DFT results

Compound, Space group, Functional, n∞, High-frequency dielectric constant, Refractive index at a wavelength of 589 nm, Long-wavelength birefringence, Refractive-index anisotropy at 589 nm, V-number
orthorhombic Hf2N2Se, Immm, r2SCAN shifted to the HSE06 gap, 2.66, 7.07, 2.82, 0.355, 0.454, 13
monoclinic CuSe2O5, P21/c, r2SCAN shifted to the HSE06 gap, 1.90, 3.63, 1.95, 0.080, 0.087, 30